{"compound": "reaction Ru(cyclo[C(CH(CH3)2)CHCHC(CH2)CHCH])(tmm)* → Ru(tmm)* + cyclo[C(CH(CH3)2)CHCHC(CH2)CHCH]* on Ru(0001)", "system": "tmm: trimethylenemethane", "method": "rev-vdW-DF2", "remark": "this method puts whole depositions too far uphill", "Δ_rE for separately adsorbed species [eV]": -0.28}
{"compound": "clean (110) facet of Mo", "system": "reaction MoO2Cl2 → MoO2Cl* + Cl* at a full inhibitor layer of benzotriazole (bound by benzotriazole → C6H5N3*; 2.0 per nm²), supercell area of 1.54 nm²", "method": "optB88-vdW//r2SCAN+rVV10", "remark": "not checked against measurements; the inhibitors move aside, over an unknown barrier", "ΔE, separated reactants → adsorbed products [eV]": -2.38}